Computed values

r2SCAN+rVV10 predicts that a Xe atom (bonded to Ru of the surface) of reacted XeF2 (split into Xe (on Ru), F (on Al) and F (on Al and Ru)) on bare RuAl(110) (coverage 1.00 per nm²) (remark: other products may be lower) has an interatomic distance of the Xe-Ru bond (adsorbate to substrate) of 2.93 angstrom and a height z (z = 0 at the top heavy atom of the adsorbate-free surface) of 3.0 angstrom.
r2SCAN+rVV10 gives a Xe atom (bonded to Ru of the surface) of reacted XeF2 (split into Xe (on Ru) and 2 × F (on Ru)) on Ru(0001) (clean surface) (coverage 0.99 per nm²) (remark: other products may be lower) an interatomic distance of the Xe-Ru bond (adsorbate to substrate) of 2.93 angstrom and a height z (z = 0 at the top heavy atom of the adsorbate-free surface) of 2.9 angstrom.